Computed values

compound, space group, system, functional, remark, formation energy [eV per atom]
ScGa2AlO6, R3, "R3-ordered, unlike-pair fraction 54%", r2SCAN, doubtful: it includes the strain energy of another functional's geometry, -2.81
B2 MgAu, Pm-3m, -, r2SCAN, -, -0.63
FeBN2, P-6m2, -, LDA, doubtful: it includes the strain energy of another functional's geometry, -0.13
Ca4SnBi, P4mm, -, r²SCAN+rVV10, doubtful: it includes the strain energy of another functional's geometry, -0.73
Tl3AsS3, R3m, -, PBEsol, -, -0.29
HfZn2Al, P4/mmm, -, LDA, -, -0.36
GeBi2Se2Te2, Imm2, -, PET-OMAD-S (machine-learned potential), -, -0.14
LaNbO4, P-4m2, -, WC, doubtful: it includes the strain energy of another functional's geometry, -2.96